Calculated properties

PtTa$_4$ (No. 87), (100) surface, 10.6 Å thick film / PBEsol / surface energy 2.71 J/m2
GaO$_5$SrTa (No. 15), (010) surface, 9.2 Å thick film / WC (remark: doubtful: it includes the strain energy of another functional's geometry) / surface energy 2.26 J/m2
Y2CrFe (R3m) / r2SCAN / lattice constant a 3.729 Å / lattice constant c 22.51 Å
GeMn$_5$ (No. 65), (100) surface, 7.4 Å thick film / r2SCAN (remark: doubtful) / density of states within about 0.2 eV of the Fermi level 0.869 states/eV per atom / spin polarisation near the Fermi level -18.96 % / largest spin moment on one atom 3.560 μB
HfRuSi (No. 62), (100) surface, 15.9 Å thick film / OFR2 / density of states within about 0.2 eV of the Fermi level 0.575 states/eV per atom
Cu2InGaTe4 (I-42m), Cd substituting for In, 1 in 4 / SCAN / theoretical gap between filled and empty levels 0.000 eV
Fr$_2$I$_5$Na$_3$ (No. 12), $\mathrm{Ca_{Na}}$ center (6-fold site), 1 of 9 replaced / PBEsol / theoretical widest gap near the Fermi level 3.227 eV / theoretical gap between filled and empty levels 0.000 eV
La2PdCu (Amm2) / vdW-DF2 / density of states within about 0.2 eV of the Fermi level 1.060 states/eV per atom / mean Fermi velocity 3.109 10⁵ m/s
chalcopyrite cadmium germanium diarsenide, $\mathrm{W_{Ge}}$ center, 1 of 8 replaced / PBEsol (remark: doubtful) / substitution energy 2.28 eV
C$_4$TaWZr$_2$ (No. 10) / HISS / density of states within about 0.4 eV of the Fermi level 0.234 states/eV per atom
Ge$_3$Ni$_4$SiZr$_3$ (No. 44) / PBEsol / volume 14.6 Å³/atom
D022 vanadium trialuminide, $\mathrm{Ti_{Al}}$ center (site 2 of 2), 1 of 27 replaced / HSE06 / density of states within about 0.4 eV of the Fermi level 0.150 states/eV per atom
N$_8$Si$_3$Sn$_3$ (No. 5), $\mathrm{V_{Sn}}^{×}$ center (site 2 of 2), 28-atom supercell, referenced to the pure elements / SevenNet-l3i5+D3(BJ) (machine-learned potential) / defect formation energy 7.46 eV
GeSi$_6$ (No. 141), $\mathrm{As_{Si}}$ center (site 2 of 3), 4.17% As substitution / r2SCAN / lattice constant a 3.872 Å / lattice constant c 38.33 Å / mean distance from the doped site to its 4 nearest neighbours 2.435 Å / change in volume per atom 0.190 %
Cu9Al2In (Immm) / LDA (remark: doubtful: it includes the strain energy of another functional's geometry) / energy of mixing from Cu3Al and Cu3In in the Fm-3m structure 1.630 meV/atom
MnIr2Al4, (0001) film, about 13 Å thick (on the ordered crystal's own axes) / PBEsol+DMFT / theoretical band gap 0.00 eV
BaBiCl$_6$Li (No. 149) / AM05 (remark: doubtful: it includes the strain energy of another functional's geometry) / energy of formation -1.67 eV/atom
Cl$_2$IK$_3$ (No. 164), (11-20) surface, 9.2 Å thick film / r2SCAN+D3(BJ) / ionization energy 5.50 eV
CaPd$_2$Sn (No. 59) / PBEsol / lowest optical phonon at the zone centre (negative if imaginary) 73.40 cm⁻¹
K5CoSeO2 (P4/mmm), neutral Co vacancy, 36-atom cell / r2SCAN50 / theoretical gap between filled and empty levels 2.747 eV / net spin moment of the cell 7 μB / largest spin moment on one atom 2.095 μB
GaPd$_2$Sr$_2$ (No. 71), (100) surface, 8.6 Å thick film / rMGGAC / work function 2.63 eV
V8Mo4Cr (C2/m) / HSE03 / theoretical band gap 0.00 eV
iron distannide (No. 69), $\mathrm{Cd_{Sn}}$ center (site 2 of 2), 1 of 24 replaced / r2SCAN (remark: doubtful: it includes the strain energy of another functional's geometry) / substitution energy 0.19 eV
Ga$_2$PdY (No. 63), (010) surface, 15.0 Å thick film / vdW-DF2 / density of states within about 0.2 eV of the Fermi level 0.525 states/eV per atom